## gaseous V(NtBu)F3, name: (tert-butylimido)trifluorovanadium
ωB97M-V//ωB97X-D3(BJ) results
energy change of the anion on relaxation from the neutral geometry: -0.84 eV